DFT results

r2SCAN+rVV10 run on Cd2ZnBe7Te10 in Pmm2 finished: magnetic moment = 0.00 μ_B/atom
DFT-r2SCAN run on Ca6Ta7N14 in R-3 finished: magnetic moment = 0.00 μ_B/atom
DFT-r2SCAN run on Cs2Rb8Cr11Te16 in P1 finished: magnetic moment = 0.11 μ_B/atom
r2SCAN+rVV10 run on Mg3Sb2 in P213 finished: magnetic moment = 0.00 μ_B/atom
r2SCAN+U run on Ag4Co3IrO8 in R-3m finished: magnetic moment = 0.00 μ_B/atom
DFT-r2SCAN run on IrPTe in P213 finished: magnetic moment = 0.00 μ_B/atom
r2SCAN+rVV10 run on Ba4PtBi2 in I-42d finished: magnetic moment = 0.00 μ_B/atom
r2SCAN+U run on CaVP4O12 in C2/c (remark: the magnetic order is undecided) finished: magnetic moment = 0.17 μ_B/atom
r2SCAN+U run on Ni2(PO4)F in P21/c finished: magnetic moment = 0.00 μ_B/atom
DFT-r2SCAN run on Zn4As2Br3 in Pa-3 finished: magnetic moment = 0.00 μ_B/atom
DFT-PBEsol run on TbAu3In2 in P63/mmc (remark: 4f moments left out) finished: magnetic moment = 0.00 μ_B/atom
DFT-r2SCAN run on Ni2OsIr2 in C2/m finished: magnetic moment = 0.00 μ_B/atom
DFT-PBEsol run on Sn5SiO3 in P21 finished: magnetic moment = 0.00 μ_B/atom
DFT-r2SCAN run on Nd6WO12 in R-3 (remark: 4f moments left out) finished: magnetic moment = 0.00 μ_B/atom
DFT-r2SCAN run on SrAlSi5 in Pnma finished: magnetic moment = 0.00 μ_B/atom
DFT-r2SCAN run on La2NiIr3 in R-3m finished: magnetic moment = 0.00 μ_B/atom